1. GaAlInScN₄ (Cm): PET-OMat-S (machine-learned potential) (remark: doubtful: the cell and its end members may not have kept one structure) excess enthalpy over a mechanical mixture of Cm ScInAl₂N₄ and Cm ScInGa₂N₄ -0.009 meV per atom